Computed values

Task: estimate the DD-r2SCANH result for Sc2In3AlN6 [P3m1].
Answer: computed minimum direct band gap 2.666 eV

Task: estimate the LDA result for NiMg3 [Pm-3m].
Answer: enthalpy of formation 0.02 eV/atom

Q: What does LDA give for K2GaH5 [P4/mmm]?
A: The enthalpy of formation is -0.24 eV/atom.

Q: What does rev-vdW-DF2 give for HfZrTiSe6 [P312]?
A: The density of states N(E) averaged over approximately EF ± 0.2 eV is 0.173 states/eV per atom.

Q: What does r2SCAN+D3(BJ) give for XeF3 [P21/c]?
A: The unit-cell parameter a is 6.409 Å, the b-axis lattice constant is 7.328 Å, the cell length c is 6.248 Å, the ρ is 4.267 g/cm3, the mean distance to the closest neighbouring atom is 1.982 Å and the conventional-cell β is 92.81 °.

Task: estimate the r²SCAN result for CsPbGeO3F [P-6m2].
Answer: enthalpy of formation -1.70 eV/atom

Task: estimate the EV93 result for In3Al2P2As3 [Imm2].
Answer: electron effective mass 0.10 m_e

Task: estimate the vdW-DF-C09 result for V6RuCo [Pm-3].
Answer: density of states N(E) averaged over approximately EF ± 0.2 eV 0.862 states/eV per atom

Task: estimate the HSE06 result for Sr5N2Se2 [C2/m] (+1.5% biaxial strain in the (001) plane).
Answer: computed Eg 1.52 eV

Q: What does HSE12s give for In2HfBr2I4 [C2/m]?
A: The computed minimum direct band gap is 2.889 eV.

Q: What does SevenNet-l3i5 (machine-learned potential) give for Zn2Pb5S5Se2 [Cm]?
A: The V/N is 27.7 Å3/atom.

Q: What does MS2 give for Ca2ScNbO6 [P4/mmm]?
A: The hole eff. mass (directional harmonic avg.) is 1.371 m_e.

Task: estimate the r2SCAN-L result for Ca3LaS4 [Cmmm].
Answer: computed Eg 0.00 eV

Measurements on TiO2 (anatase, I41/amd) find an electron mass of 1 m_e (single crystal).
Q: What does HSE06 give for ramsdellite TiO2 [Pnma]?
A: The electron effective mass is 2.37 m_e.

Task: estimate the HSE12 result for In4Al2N5As [P3m1].
Answer: computed Eg 0.00 eV

Task: estimate the PBEsol result for Hf3Ti3GeSi2 [P-62m].
Answer: softest optical mode frequency at q = 0 (negative if unstable) 115.5 1/cm

Task: estimate the r²SCAN result for Ni5Cu7 [P3m1] (at 1.5 GPa).
Answer: density of states N(E) averaged over approximately EF ± 0.4 eV 0.725 states/eV per atom, near-EF spin polarization -38.74 % and largest on-site spin moment 0.662 Bohr magnetons

Task: estimate the PBEsol result for W3VCrN5 [R3m] (at 1.5 GPa) (remark: not the ground state).
Answer: V/N 9.4 Å3/atom

Task: estimate the r²SCAN result for CO2 [P42/mnm] (started as P41212) (remark: doubtful: it includes the strain energy of another functional's geometry).
Answer: ΔE relative to P42/mnm 0.06 meV atom⁻¹

Q: What does r²SCAN give for Sc5In4Tl [P4/mmm]?
A: The enthalpy of formation is -0.50 eV/atom.

Q: What does LDA give for Ti2FeF9 [P-3m1]?
A: The enthalpy of formation is -3.44 eV/atom.

Task: estimate the SevenNet-0 (machine-learned potential) result for GaGdO3 [Cmcm].
Answer: softest optical mode frequency at q = 0 (negative if unstable) 73.82 1/cm

Task: estimate the r²SCAN result for Al2B2NAs3 [Amm2].
Answer: enthalpy of formation -0.04 eV/atom

Task: estimate the PBE0-1/3 result for LiLuNiPb [F-43m] (+0.5% biaxial strain in the (001) plane).
Answer: computed Eg 0.97 eV